Computed values

1. Sr₂Al₂SiO₇ in P2₁: Boltzmann equation in r²SCAN Wigner coherence term as a fraction of the total lattice thermal conductivity at 300 K (r2SCAN, Boltzmann transport) 11.27 %, ratio of κL in the most conductive direction to that in the least conductive at 300 K (Boltzmann transport, r²SCAN) 1.30, 300 K lattice thermal conductivity (LTC) in the lowest-κ direction from r2SCAN Boltzmann transport calculations 3.42 W/m·K, mean fractional phonon linewidth ⟨Γ/ω⟩ at T = 300 K from r²SCAN 1.7 %, Tr(κL)/3 at 300 K from DFT (r2SCAN) and the Boltzmann transport equation 4.02 W/m·K
2. 1T-rhodium ditelluride: r²SCAN, from the Fermi surface mean plasma energy ħω_p from r²SCAN 5.53 eV
3. strontium magnesium tungstate (Sr₂MgWO₆) in I4/m, gap: G0W0, wavelength: 532, height: 106: r²SCAN with the gap of G0W0 from r²SCAN, with independent particles highest principal refractive index n_max (532 nm) 2.04
4. ThRe₂Al₁₀ in Cmcm, (130)-oriented surface: DFT (r2SCAN) E_surf 1.7 J m⁻²
5. TiGeO₄ in Cmmm, temperature: 300, grain: 20: Boltzmann equation in PET-MAD, on a structure that the potential relaxed and DFT didn't relative weight of the Wigner coherence term in κ_lat at 300 K (BTE with an ML interatomic potential) 2.77 %, 4-phonon scattering normalised by total scattering for heat-transporting modes at 300 K (phonon Boltzmann equation, MLFF) 7.5 %, phonon MFP at 50% of cumulative κL at 300 K from the Boltzmann transport equation with an MLIP 22.4 nm, phonon thermal conductivity along a at 300 K from the BTE with MLIP force constants 14.48 W/m·K, bb component of the lattice thermal conductivity tensor at 300 K (BTE with MLIP force constants) 16.54 W/m·K, MLIP-based BTE lattice thermal conductivity along c at 300 K 25.10 W/m·K
6. Zn₂Mo₃O₈ in P6₃mc: Boltzmann equation in r²SCAN+U wave-like tunneling fraction of the lattice thermal conductivity at 300 K from the Boltzmann transport equation with r2SCAN+U 3.37 %, κ_lat anisotropy (most conductive over least conductive direction) at T = 300 K calculated with r2SCAN+U 1.6, smallest eigenvalue of the κ_lat tensor (r2SCAN+U, T = 300 K) 7.12 W/m·K, r2SCAN+U average phonon linewidth-to-frequency ratio at 300 K 1.3 %, orientation-averaged phonon thermal conductivity at T = 300 K from r²SCAN+U Boltzmann transport calculations 9.95 W/m·K
7. Sc₄SbTe₃ in I4/mmm: Eliashberg theory (on r²SCAN's linear response, with PBEsol's spin-orbit correction) linear specific heat coefficient γel (r2SCAN, incl. any SOC correction) 14.95 mJ/(mol K²), anisotropic Migdal–Eliashberg critical temperature Tc (r²SCAN, SOC-corrected where applicable) 0.7 K, r2SCAN electron-phonon coupling constant λ including any spin-orbit correction 0.40, r2SCAN superconducting transition temperature from isotropic Eliashberg theory including any spin-orbit correction 0.3 K, defect-free London length λL calculated with r2SCAN, including the spin-orbit correction if any 58 nm, ξ_clean (r²SCAN, incl. spin-orbit coupling correction, if any) 2003 nm
8. AuBr₂ in C2/m: r²SCAN+rVV10 density 6.94 g/cm3, cohesive energy 2.37 eV/atom, electronic density of states at the Fermi level N(EF) 0.21 per eV per atom